{"formula": "double perovskite Ca2FeOsO6", "case": "niobium incorporated on the osmium sublattice, substitution level 1/4", "xc": "r²SCAN", "remark": "doubtful", "total spin magnetic moment of the cell [μB]": 11, "largest local spin magnetic moment μ_spin [μB]": 4.019}
{"formula": "lithium scandium lead oxide LiScPb2O6", "sg": "#146", "case": "indium incorporated on the lead sublattice (site 1 of 2), 25% In doping", "xc": "LDA", "total spin magnetic moment of the cell [μB]": 1, "largest local spin magnetic moment μ_spin [μB]": 0.208}
{"formula": "Cs3RhF6", "sg": "R-3", "case": "neutral Cs vacancy (site 1 of 2), 30-atom cell", "xc": "GGA-PBEsol", "total spin magnetic moment of the cell [μB]": 1, "largest local spin magnetic moment μ_spin [μB]": 0.254}
{"formula": "Na4AgCl5", "sg": "C2/m", "case": "Se substituting for Cl (site 2 of 3), 1 in 15", "xc": "GGA-PBEsol", "total spin magnetic moment of the cell [μB]": 1, "largest local spin magnetic moment μ_spin [μB]": 0.453}
{"formula": "copper zinc tin selenide", "sg": "#121", "case": "zirconium incorporated on the copper sublattice, substitution level 1/10", "xc": "GGA-PBEsol", "remark": "doubtful", "total spin magnetic moment of the cell [μB]": 0.483, "largest local spin magnetic moment μ_spin [μB]": 0.099}
{"formula": "potassium pentavanadate", "sg": "#157", "case": "nitrogen incorporated on the oxygen sublattice (site 1 of 4), substitution level 1/28", "xc": "r2SCAN+D3(BJ)", "total spin magnetic moment of the cell [μB]": 1, "largest local spin magnetic moment μ_spin [μB]": 0.654}
{"formula": "intermetallic Sc3CoIn2", "sg": "#123", "case": "neutral cobalt monovacancy, 24-atom supercell", "xc": "HSE", "remark": "doubtful", "total spin magnetic moment of the cell [μB]": 0.373}
{"formula": "Cs2RbOCl", "sg": "#63", "case": "phosphorus incorporated on the oxygen sublattice, substitution level 1/6", "xc": "LDA", "total spin magnetic moment of the cell [μB]": 1, "largest local spin magnetic moment μ_spin [μB]": 0.313}
{"formula": "potassium lanthanum indium chloride KLaIn2Cl6", "sg": "#146", "case": "neutral chlorine monovacancy (site 1 of 2), 30-atom supercell", "xc": "LDA", "total spin magnetic moment of the cell [μB]": 1, "largest local spin magnetic moment μ_spin [μB]": 0.407}
{"formula": "BaCu3O4", "sg": "Cmmm", "case": "Al substituting for Cu (site 2 of 2), 1 in 12", "xc": "GGA-PBEsol", "remark": "doubtful", "total spin magnetic moment of the cell [μB]": 0.364}
{"formula": "SnSb2Te4", "sg": "#166", "case": "manganese incorporated on the antimony sublattice, substitution level 1/8", "xc": "r2SCAN+rVV10", "remark": "doubtful: the moment doesn't fit the electron count, so bands are partly filled on this k-mesh", "total spin magnetic moment of the cell [μB]": 4.667, "largest local spin magnetic moment μ_spin [μB]": 4.513}
{"formula": "indium sulphide", "sg": "#141", "case": "germanium incorporated on the indium sublattice (site 1 of 3), substitution level 1/16", "xc": "HSE", "remark": "doubtful", "total spin magnetic moment of the cell [μB]": 0.000, "largest local spin magnetic moment μ_spin [μB]": 0.000}
{"formula": "germanium disulphide", "sg": "#137", "case": "rhenium incorporated on the germanium sublattice, substitution level 1/8", "xc": "r²SCAN", "remark": "doubtful: the moment doesn't fit the electron count, so bands are partly filled on this k-mesh", "total spin magnetic moment of the cell [μB]": 0.852, "largest local spin magnetic moment μ_spin [μB]": 0.413}
{"formula": "YSc6InN8", "sg": "C2/m", "case": "C substituting for N (next to 4 Sc and 2 Y), 1 in 16", "xc": "OFR2", "remark": "doubtful: the moment doesn't fit the electron count, so bands are partly filled on this k-mesh", "total spin magnetic moment of the cell [μB]": 0.722, "largest local spin magnetic moment μ_spin [μB]": 0.259}
{"formula": "wurtzite magnesium telluride", "case": "indium incorporated on the magnesium sublattice, substitution level 1/18", "xc": "mBJ", "total spin magnetic moment of the cell [μB]": 0.998, "largest local spin magnetic moment μ_spin [μB]": 0.274}
{"formula": "Hf2Zr2S5Se3", "sg": "P3m1", "case": "neutral Li interstitial, 36-atom cell", "xc": "GGA-PBEsol", "remark": "doubtful", "total spin magnetic moment of the cell [μB]": 0.137, "largest local spin magnetic moment μ_spin [μB]": 0.033}
{"formula": "KHBr2", "sg": "#194", "case": "neutral hydrogen monovacancy, 32-atom supercell", "xc": "N12", "total spin magnetic moment of the cell [μB]": 1, "largest local spin magnetic moment μ_spin [μB]": 0.379}
{"formula": "magnesium copper fluoride MgCu2F8", "sg": "#97", "case": "zinc incorporated on the copper sublattice, substitution level 1/8", "xc": "PBEsol+U", "total spin magnetic moment of the cell [μB]": 1, "largest local spin magnetic moment μ_spin [μB]": 0.194}
{"formula": "GeSi3", "sg": "#25", "case": "neutral silicon monovacancy (next to 1 Ge and 3 Si), 32-atom supercell", "xc": "GGA-PBEsol", "remark": "doubtful", "total spin magnetic moment of the cell [μB]": 0.289, "largest local spin magnetic moment μ_spin [μB]": 0.040}
{"formula": "FrCuCl3", "sg": "C2/c", "case": "neutral Cl vacancy (5-fold site), 30-atom cell", "xc": "r²SCAN", "total spin magnetic moment of the cell [μB]": 5, "largest local spin magnetic moment μ_spin [μB]": 0.576}
{"formula": "pyrochlore lanthanum stannate", "case": "scandium incorporated on the tin sublattice, substitution level 1/8", "xc": "GGA-PBEsol", "remark": "doubtful: the moment doesn't fit the electron count, so bands are partly filled on this k-mesh", "total spin magnetic moment of the cell [μB]": 0.773, "largest local spin magnetic moment μ_spin [μB]": 0.070}
{"formula": "2H β-gallium monoselenide", "case": "tungsten incorporated on the gallium sublattice, substitution level 1/16", "xc": "r2SCAN+D3(BJ)", "total spin magnetic moment of the cell [μB]": 1, "largest local spin magnetic moment μ_spin [μB]": 0.702}
{"formula": "MgMn2P2O8F2", "sg": "P1", "case": "neutral F vacancy (next to 1 Mg and 1 Mn), 30-atom cell", "xc": "r²SCAN", "total spin magnetic moment of the cell [μB]": 17, "largest local spin magnetic moment μ_spin [μB]": 4.112}
{"formula": "fergusonite lutetium orthotantalate", "sg": "#15", "case": "tellurium incorporated on the tantalum sublattice, substitution level 1/4", "xc": "r²SCAN", "total spin magnetic moment of the cell [μB]": 1, "largest local spin magnetic moment μ_spin [μB]": 0.181}